Crystal	System	Functional	Remark	Isotropic ⁶⁹Ga hyperfine coupling a [MHz]	Axial ⁶⁹Ga hyperfine coupling b (A∥ = a + 2b) [MHz]
alpha-GaN	Mn_Ga-P_N, charge +1, spin 3/2, about Cs symmetry, nucleus: Ga with 4 N at 1.92 to 1.98 Å, 2.89 Å from the atom with the most spin, mean of 2 alike	PBEsol on HSE06 geometries	the isotropic part lacks core polarization	17.5	1.43